* R32 Ni3S2(01-12) on Fm-3m LuN(100): r2SCAN+rVV10 (remark: this method failed a lab check: work of separation) work of interfacial separation 1.98 J/m2
* B1 NdTe(100) on tetragonal KN₃(001): r2SCAN+rVV10 (remark: this method failed a lab check: work of separation) work of interfacial separation 0.448 J/m2
* P-3m1 Cs2PtC2(11-20) on C2/c Y2SiO5(11-1): r2SCAN+rVV10 work of interfacial separation 1.09 J/m2, shortest film–substrate distance 2.58 Å, interfacial dipole -0.696 eV
* P63/mmc Lu(0001) on Pm-3n Mo3Si(111): r2SCAN+rVV10 work of interfacial separation 4.12 J/m2, shortest film–substrate distance 2.70 Å, ΔΦ (film relative to the substrate) -0.731 eV